{"compound": "Ca2ZnBi2", "space_group": "#72", "method": "r2SCAN+rVV10", "average net Bader charge per Ca atom [e]": 1.40, "average net Bader charge per Zn atom [e]": 0.01, "average net Bader charge per Bi atom [e]": -1.41}